Simulation summary

bare Ru(0001), surface Ru atom (bonded to 9 Ru, and to N of the adsorbate; 0.1 Å above the adsorbate-free surface's top heavy atom; one of 3 alike) beside the adsorbed product of the step NMe2* → NMe* + CH3* (earlier: NMe2 is adsorbed alone), coverage 0.99 per nm² / r2SCAN+rVV10 (remark: the product may have lower forms) / shortest Ru–Ru bond: 2.59 Å / Ru-Ru bond length (max): 2.84 Å / Ru–N(ads) bond length: 2.01 Å